Simulation summary

* Hf3C2N (I4/mmm), (001) surface, 13.7 Å film: DFT (PBEsol) density of electronic states g(E) within roughly 0.2 eV on either side of the Fermi level 0.164 states/eV per atom
* In$_6$Al(001) surface (C2/m, No. 12), film thickness 9.4 Å: r²SCAN+D3(BJ)-ATM (remark: doubtful) density of electronic states g(E) within roughly 0.2 eV on either side of the Fermi level 0.464 states/eV per atom
* body-centered cubic tungsten(110) surface, film thickness 13.4 Å: PW91 density of electronic states g(E) within roughly 0.2 eV on either side of the Fermi level 0.616 states/eV per atom
* ZrTiC2 (R-3m), (11-20) surface, 9.6 Å film: DFT (r2SCAN) density of electronic states g(E) within roughly 0.2 eV on either side of the Fermi level 0.314 states/eV per atom
* GeSiCSn(11$\bar{2}$0) surface (R3m, No. 160), film thickness 9.4 Å: DFT (PBEsol) density of electronic states g(E) within roughly 0.2 eV on either side of the Fermi level 0.330 states/eV per atom
* hcp scandium(0001) surface, film thickness 5.1 Å: DFT (PBEsol) density of electronic states g(E) within roughly 0.2 eV on either side of the Fermi level 2.945 states/eV per atom
* PtIn$_2$, (111)-oriented film, t ≈ 15 Å, outermost In atoms replaced with Al: DFT (PBEsol) density of electronic states g(E) within roughly 0.2 eV on either side of the Fermi level 0.405 states/eV per atom
* corundum vanadium sesquioxide (R$\bar{3}$c, No. 167): DFT-LDA (remark: doubtful) density of electronic states g(E) within roughly 0.2 eV on either side of the Fermi level 0.382 states/eV per atom, spin polarization around the Fermi energy 8.55 %
* TiHfCN (R3m, No. 160): DFT (PBE) density of electronic states g(E) within roughly 0.2 eV on either side of the Fermi level 0.308 states/eV per atom, mean carrier speed at the Fermi energy 6.408 10⁵ m/s
* indium(10$\bar{1}$0) surface (P6$_3$/mmc, No. 194), film thickness 8.6 Å: DFT (PBEsol) density of electronic states g(E) within roughly 0.2 eV on either side of the Fermi level 0.509 states/eV per atom
* LiFeSSe (P3m1), (11-20) surface, 5.3 Å film: DFT-LDA (remark: doubtful) density of electronic states g(E) within roughly 0.2 eV on either side of the Fermi level 1.277 states/eV per atom
* α-titanium monoxide: WC density of electronic states g(E) within roughly 0.2 eV on either side of the Fermi level 0.392 states/eV per atom
* WGeSi(110) surface (I4mm, No. 107), film thickness 18.4 Å: rev-vdW-DF2 density of electronic states g(E) within roughly 0.2 eV on either side of the Fermi level 0.502 states/eV per atom
* RuIr(11$\bar{2}$0) surface (P$\bar{6}$m2, No. 187), film thickness 9.5 Å: PW91 density of electronic states g(E) within roughly 0.2 eV on either side of the Fermi level 1.379 states/eV per atom
* Cu$_3$Ni, (111)-oriented film, t ≈ 8 Å, outermost Cu atoms replaced with Pt: DFT (PBEsol) (remark: doubtful) density of electronic states g(E) within roughly 0.2 eV on either side of the Fermi level 1.027 states/eV per atom
* WC-type niobium nitride(11$\bar{2}$0) surface, film thickness 11.7 Å: r²SCAN+rVV10 density of electronic states g(E) within roughly 0.2 eV on either side of the Fermi level 0.392 states/eV per atom